Calculated properties

1. perovskite CaTiO3 with 1 Ca replaced by Na and 1 O by F in a supercell of 8 formula units, min-energy config. found, stress = 0, SG Pm, axes apc ≤ bpc ≤ cpc: r2SCAN+rVV10 (remark: not checked against measurements; the perovskite cell's tilts and polarity may come from its cation order) mean angle subtended at a shared anion by adjacent octahedral cations 154.1 °, maximum deviation of the cell angles from 90° 0.9 °
2. perovskite SrTiO3 with 6 Sr replaced by Ca and 6 Ti by Zr in a supercell of 8 formula units, one SQS realization, zero-stress geometry, s.g. P1, a ≤ b ≤ c in pseudocubic notation: PBEsol (remark: not checked against measurements; the perovskite cell's tilts and polarity may come from its cation order) mean angle subtended at a shared anion by adjacent octahedral cations 149.1 °, maximum deviation of the cell angles from 90° 1.4 °